First-principles data

At the DFT-PBEsol level, VAl3 [I4/mmm] (D022 structure, in shear on (001) along [010], other stresses relaxed) (remark: not checked against measurements; in r2SCAN an instability sets in before the peak) shows an engineering shear strain at peak shear stress of 26.3 %.
According to r2SCAN+rVV10, an adsorbed 4-atom W cluster on the clean hexagonal La2O3 (0001) facet (lowest flat-lying form) has a smallest W-W separation within the cluster of 2.37 Å, a shortest adsorbate–O(surface) distance of 1.99 Å, a net Bader charge of the cluster of 0.55 e, a Hirshfeld-partitioned net spin moment on the supported cluster of 1.7 Bohr magnetons and an energy to detach the cluster from the support with its shape held frozen (positive if bound) of 6.86 eV.
According to rev-vdW-DF2 on r2SCAN+rVV10 geometries, individual Cd atom on a free-standing 1H-WS2 membrane with a defect cut from its upper face by removing one W and three S atoms bonded to it (remark: not checked against measurements; leaving the opening costs more) has an activation energy for passing through the sheet from above, starting from the landing site of 0.56 eV and a penetration barrier from below, relative to the landing site of 0.55 eV.
At the DFT-r2SCAN level, an O atom (bonded to 1 In and 2 Ga; 3.30 Å from the defect) at an O vacancy with one H 2.6 Å away (charge -1; as H on metal; the missing O was bonded to 2 In and 1 Ga; the metals nearest to the vacant site are In at 1.4 Å, In at 1.9 Å, Ga at 2.2 Å, In at 3.4 Å and In at 3.4 Å) in amorphous indium-gallium oxide (2:1 In:Ga) (remark: not checked against measurements; a learned potential made the glass; metals trap two of the electrons, and in HSE06 such forms are almost never as stable as charge +1; without the cell's charged background, about 0.2 eV higher per unit of positive charge; with the core hole its sign may differ) shows a ΔE_B(O 1s, initial state) with respect to the pristine-film O average of 0.04 eV and an initial-state contribution to the O 1s binding energy shift, referenced to the same atom with no defect present of -0.03 eV.
According to HISS, an N vacancy in the near-interface region of SiO2 on polar-face GaN (0.7 Å into the GaN from interface 2, the N face, (000-1), of GaN against SiO2, at a site bonded to 3 Ga + 1 Si) (remark: one site in one model; the defect moves or rebonds away from this site; includes a wider rearrangement of the stack; the same calculation in HSE06 missed its lab check) has an effective U for charge state +2 of -2.09 eV.
At the rev-vdW-DF2 level, the band of the antisymmetric B-H stretch of BH2 bonded to Si (one mode per cell) at the reacting site after the step BH3(g) → BH2* + H* (at two bonded surface atoms (bare Si and bare Si)) on H-terminated Si(110) (apart from the reaction site) (1.3 nm² cell) (remark: not checked against measurements; the product may have lower forms) shows an IR band intensity per simulation cell (electric field along the surface normal) of 0.8 km/mol.
According to r2SCAN on HSE06 geometries, the In_Ga–Zn_Ga complex in monoclinic gallium oxide (charge 0, spin 1/2, on the Ga site with 4 O at a mean 1.84 Å and the Ga site with 6 O at a mean 2.00 Å, about Cs symmetry, nucleus: O with 3 Ga at 1.84 to 1.92 Å, 2.78 Å from the atom with the most spin, mean of 2 alike) (remark: in a test radical the isotropic part was over 25% off the all-electron value) has an isotropic part of the ¹⁷O hyperfine tensor of -2.17 MHz and an A_dip(¹⁷O) (A∥ = A_iso + 2A_dip) of -4.44 MHz.
At the DFT-r2SCAN level, a Zn atom (bonded to 4 O; 3.17 Å from the defect) at an O vacancy with two H 3.4 and 5.8 Å away (charge +2; as one H on metal and a hydroxyl; the missing O was bonded to 2 Ga and 1 Zn; the metals nearest to the vacant site are Ga at 1.7 Å, Ga at 2.0 Å, Zn at 2.2 Å, Ga at 3.3 Å and Zn at 3.4 Å) in amorphous gallium-zinc oxide (2:1 Ga:Zn) (remark: not checked against measurements; a learned potential made the glass; includes a lasting rearrangement of the glass; without the cell's charged background, about 0.2 eV higher per unit of positive charge; with the core hole its sign may differ) shows a ΔE_B(Zn 1s, initial state) with respect to the pristine-film Zn average of -0.04 eV and an initial-state contribution to the Zn 1s binding energy shift, referenced to the same atom with no defect present of 0.28 eV.
According to DFT-r2SCAN, H interstitial in amorphous In-Hf-O (In:Hf = 5:1) (mean over sites) (remark: a learned potential made the glass; not checked against measurements; leaves out levels buried in the valence band, so may be too shallow; some of its traps are shallow in r2SCAN, and may ionise in a larger cell) has an E_KS − E_CBM of the filled defect level, charge -1, hydroxyl plus two trapped electrons of -0.41 eV.
At the DFT-HSE06 level, H interstitial near the polar-face interfaces of SiO2 on 4H-SiC, model 3 (2.4 Å into the amorphous SiO2 from interface 2, the C face, (000-1), of 4H-SiC against SiO2, bonded to 1 O at charge +1, bonded to 1 O at charge -1) (remark: one site in one model; includes a wider rearrangement of the stack; its rebonding leaves an atom further out short of a bond; involves a charge that breaks a bond of the interface's own; the H stays a proton, with its electrons on the stack's own atoms; its depth differs with its charge; this method missed its lab check) shows a (+1/0) charge transition level above the VBM of 4H-SiC of 1.05 eV, a +1/0 transition level below the CBM of 4H-SiC of 2.09 eV, a thermodynamic charge-state transition energy (+1/0) measured from the valence band top of amorphous SiO2 of 3.62 eV and a depth of the (+1/0) defect level below the conduction band edge of amorphous SiO2 of 3.86 eV.
At the DFT-HSE06 level, a Si vacancy near the interface of SiO2 on Si0.75Ge0.25(110) strained to Si (6.5 Å into the Si0.75Ge0.25 from interface 2, at a site bonded to 2 Ge + 2 Si) (remark: one site in one model; one charge is only metastable; a nearby site is lower; a lower state of another sort isn't counted; the defect moves or rebonds away from this site; this method missed its lab check) shows an energy of the -2/-3 transition level relative to the valence-band edge of Si0.75Ge0.25 of 1.15 eV, a distance below the Si0.75Ge0.25 CBM of the Fermi level at which charge states -2 and -3 have equal formation energy of -0.25 eV, a thermodynamic charge-state transition energy (-2/-3) measured from the valence band top of amorphous SiO2 of 5.00 eV and a depth of the (-2/-3) defect level below the conduction band edge of amorphous SiO2 of 2.47 eV.
According to PBEsol on r2SCAN geometries, vacancy-mediated migration of Ru in trimolybdenum silicide [Pm-3n] (on Mo's site, paired with a vacancy of Mo) (remark: the same calculation in r2SCAN missed its lab check; an upper bound) has an extrinsic diffusion activation energy (fixed vacancy concentration) of 2.56 eV.
At the r2SCAN molecular dynamics level, the recoil ejection of Cl from the surface of initially bare TiN(111), ending in Ti, then modified (N replaced by 3 Cl: 1.1 per nm²) (kick along the outward normal to the Cl atom, which has 3 Cl-Ti bonds to the surface and is outermost, 0.93 nm² cell at 0 K, one trajectory after a recoil of 5.44 eV) shows a potential energy change ΔV at 9.78 fs along the trajectory of 0.74 eV, a potential energy change ΔV at 21.14 fs along the trajectory of 1.93 eV, a potential energy change ΔV at 34.5 fs along the trajectory of 2.92 eV, a potential energy change ΔV at 47.62 fs along the trajectory of 3.57 eV, a potential energy change ΔV at 64.46 fs along the trajectory of 4.10 eV and a potential energy change ΔV at 86.91 fs along the trajectory of 4.40 eV.
According to DFT-PBEsol, the band of the in-plane vibration of H bonded to three Ru (the lower in wavenumber of 2 such; 2 modes per cell) at the reacting site after the step H2 → H* + H* (H2 dissociates at a bond to H) on (2×2)-O/Ru(0001), 0.25 ML in hcp hollow sites (1.0 nm² cell) (remark: such values missed their lab check in r2SCAN+rVV10; the product may have lower forms) has an intensity-weighted mean harmonic frequency of 760 cm-1.
According to DFT-r2SCAN, an O atom (bonded to 4 In; 2.95 Å from the defect) at an O vacancy (charge +2; the missing O was bonded to 2 In, 1 Ga and 1 Zn; nearest metals Zn at 2.3 Å, In at 2.5 Å, In at 2.7 Å, Ga at 2.9 Å and In at 3.1 Å) in In-Ga-Zn oxide (amorphous, 3:1:1 metal atomic ratio) (remark: not checked against measurements; a learned potential made the glass; without the cell's charged background, about 0.2 eV higher per unit of positive charge; with the core hole its sign may differ) has a ΔE_B(O 1s, initial state) with respect to the pristine-film O average of 0.70 eV and an initial-state contribution to the O 1s binding energy shift, referenced to the same atom with no defect present of 0.20 eV.
At the DFT-r2SCAN level, silicon in fcc copper at the (111)/(-1-15)[1-10] asymmetric tilt boundary (Σ = 9) (one solute atom per 1.00 nm²) (remark: only its sign was checked against measurements) shows a ΔW_sep per solute atom (Rice-Wang), solute at the most stable site of either fracture surface, negative for embrittlement of -0.22 eV and an areal change in separation energy caused by the solute, for the most favorable site on either fracture surface of -0.04 J/m2.
At the DFT-r2SCAN level, interstitial Ag in TiTaN2 [I41/amd] (an ordered alloy) (remark: not checked against measurements; it pushes an atom of N off its site) shows an E_sol(Ag) vs. bulk Ag of 11.00 eV.
At the r2SCAN on r2SCAN+rVV10 geometries level, a C atom (in C2HF3O2; bonded to 3 F and C) of reacted CF3COOH (turned into C3H4F3O2 (with CH3 from the slab, on Si)) on amorphous SiO2 surface with OSiMe3 and OH densities of 2.1 and 2.1 nm⁻², respectively (coverage 0.69 per nm²) (remark: one small patch, and a learned potential made the glass; the surface is metastable, as it has a lower form; other products may be lower) shows an atoms-in-molecules (AIM) charge on C in the ground state of 1.83 e, a net Bader charge of the core-ionized carbon atom, core-hole charge included of 0.90 e and a Bader electrons gained by the adsorbate upon core-hole creation (overestimates the charge transfer) of 0.23.
According to DFT-HSE06, an O vacancy near the interface of Al2O3 on In-terminated InAs(001) (3.2 Å into the amorphous Al2O3 from interface 2, the lower cation-terminated (001) face of InAs against Al2O3, at a site bonded to 3 Al, Fermi level at the VBM of InAs, against O2 molecules) (remark: one site in one model; a nearby site is lower; a lower state of another sort isn't counted; not checked against measurements) has a defect formation energy in charge state 0 of 6.01 eV.
According to r2SCAN+rVV10, the reaction Si-C + HCl → Si-Cl + H-C of one molecule with one Si-C bond in hydrogenated amorphous SiC with 42 atomic percent hydrogen (simulated as Si40C44H60) (at one 1.95 Å bond picked as typical, with the attacked Si bonded to 1 H and 3 C, and the leaving C to 4 Si at angles of 108°, 109° and 110° to the bond) (remark: the glass is a bond-switching model) has a ZPE correction to the energy of the reactant complex (relative to the isolated molecule and pristine glass) of 0.07 eV and a ZPE(products) − ZPE(free reactant molecule) − ZPE(empty glass) of 0.17 eV.
According to r2SCAN ΔSCF on r2SCAN+rVV10 geometries, an N atom (in C4H13N2Si; bonded to 2 C and Si, and to Ge of the surface) of the adsorbed product of the step SiH(NMe2)3 → SiH(NMe2)2* + NMe2* on adsorbate-free Ge(100) with buckled Ge-Ge dimers in a p(2×2) arrangement (coverage 0.78 per nm²) (remark: its lab check passed, but had no case like this; the product may have lower forms) has an E_B(N 1s) (adsorbate-free surface E_vac = 0, calibrated to one experimental line) of 404.42 eV.
At the HSE06 on r2SCAN geometries level, a Ga atom (bonded to 5 O at 1.83 to 2.08 Å) in amorphous In-Ga-Zn oxide (In:Ga:Zn = 4:1:1) (defect-free, quenched sample 5) (remark: such values missed their lab check; a learned potential made the glass) shows a ⁷¹Ga NMR quadrupolar coupling parameter C_Q of 15.8 MHz.
At the DFT-PBEsol level, a single Pt adatom at a B step (with a triangular microfacet) of Rh(111) (remark: the same calculation in r2SCAN+rVV10 missed its lab check on barriers) shows a terrace migration energy for hopping, upper terrace of 0.215 eV, an edge-diffusion activation barrier at the lower step edge (hop mechanism) of 0.837 eV, a step-descent barrier by hopping, from the upper step edge of 0.557 eV, an additional step-edge barrier for hopping down, taken as descent saddle energy minus terrace saddle energy of 0.339 eV, an exchange barrier for interlayer transport down the step, measured from the upper-edge site of 0.455 eV and a ΔE_ES for the exchange mechanism, E_TS(descent) − E_TS(terrace) of 0.237 eV.
According to DFT-r2SCAN, a Si dangling bond back-bonded to three Si atoms near the Al2O3/Si(001) interface (0.5 Å into the Si from interface 2, the lower (001) face of Si against Al2O3, total charge 0, reaction: Si-H + H2O → Si-OH + H2) (remark: one path at one site in one model; not checked against measurements) has a reverse activation energy of 2.15 eV.
At the LAK on r2SCAN geometries level, a Zn atom (bonded to 4 O; 3.44 Å from the defect) at an O vacancy holding two H (charge +2; as one H on metal and a hydroxyl; the missing O was bonded to 1 Ga and 3 Zn; nearest metals Ga at 1.7 Å, Zn at 2.1 Å, Zn at 2.1 Å, Zn at 2.3 Å and Zn at 3.4 Å) in amorphous gallium-zinc oxide (1:5 Ga:Zn) (remark: such values missed their lab check; a learned potential made the glass; the sign means little, as η is near 1) shows a ⁶⁷Zn C_Q of -14.6 MHz.
According to r2SCAN+rVV10//rev-vdW-DF2, the reaction MoCp2Cl2* + Si* → MoCp2Cl* + SiCl* on Mo(110) precovered with 11.4 Si per nm² (1.75 nm² cell) (remark: the same calculation in rev-vdW-DF2 missed its lab check on clean surfaces' barriers; the surface itself rearranges) has an activation barrier from reactants adsorbed at infinite separation of 1.04 eV.
According to r2SCAN+rVV10 on rescaled rev-vdW-DF2 geometries, In in place of one Si atom in the top plane of the Ni/Si-terminated NiSi(010) surface (axes b < a < c) (remark: the same calculation in rev-vdW-DF2 missed its lab check on pure metals) has a substitutional incorporation energy (In source: gaseous InH3 minus 3/2 H2, Si sink: crystalline Si) of -2.36 eV and an E_seg (vs. equivalent site 5.0 Å deep, negative when this site is preferred) of -1.72 eV.
According to DFT-r2SCAN, an In atom (bonded to 6 O; 2.43 Å from the defect) at an O vacancy holding two H (charge +2; as one H on metal and a hydroxyl; the missing O was bonded to 3 Ga; nearest metals Ga at 1.9 Å, Ga at 2.2 Å, Ga at 2.3 Å, In at 3.5 Å and Ga at 3.7 Å) in amorphous indium-gallium oxide (1:5 In:Ga) (remark: such values missed their lab check, which had only other elements; a learned potential made the glass) has a ¹¹⁵In quadrupole coupling C_Q (eQV_zz/h) of 209 MHz and an asymmetry parameter η of the electric field gradient tensor of 0.81.
At the B3LYP-D4/C-PCM level, the fourth intermediate in the aqueous cleavage of the Si-N bond of SiCl(OH)2-NHSiH3 (a cluster model of nitride with leftover Cl) by HF with H3PO4 (3 further explicit waters, etchant at 1 mol/L, its parts already together, associative path; at this point: adduct) shows a length of the Si–N bond to the leaving group of 1.967 Å, a d(Si–F) of the new bond of 1.628 Å and an entering group–reaction centre–leaving group bond angle of 87 °.
At the DFT-r2SCAN level, substitutional beryllium on an molybdenum site in a-Mo2C (mean over sites) (remark: not checked against measurements; a learned potential made the glass; sites were chosen for an easy hop of the host's atom) shows an impurity–vacancy binding energy with a neighboring V_Mo (positive values mean attraction) of 0.01 eV, a ΔE‡ for the hop into a neighboring Mo vacancy of 0.69 eV and an activation energy offset from molybdenum self-diffusion by vacancy hopping (migration energy difference minus vacancy binding energy) of -0.18 eV.
At the DFT-HSE06 level, the Mg_Hf–Ta_Hf complex in baddeleyite-type hafnium oxide (in its lowest form at each charge) (remark: the supercell may bias an open shell's anisotropy; not checked against measurements) shows a lowest principal value of the elastic dipole tensor for q = -2, E_F = E_VBM (positive = expansive) of -6.1 eV, a median eigenvalue of P_ij for q = -2 and E_F = E_v (positive = lattice expansion) of -3.5 eV and a highest principal component of the elastic dipole tensor, P_max (charge state -2, Fermi level at the valence band maximum, positive for expansion of the host) of 4.8 eV.
At the DD-PBE0 on HSE06 geometries level, the F_C–Mg_Si complex in 4H-silicon carbide (4H polytype, charge 0, spin 1/2, on the hexagonal site of C and the quasi-cubic site of Si, about C1 symmetry, nucleus: Si with 4 C at 1.87 to 1.89 Å, 2.92 Å from the atom with the most spin) (remark: this charge is never the stable one; the isotropic part lacks core polarization) shows an isotropic hyperfine interaction with the ²⁹Si nucleus of -28.1 MHz and an anisotropic HF interaction constant b for ²⁹Si (defined by A∥ = a + 2b) of -2.41 MHz.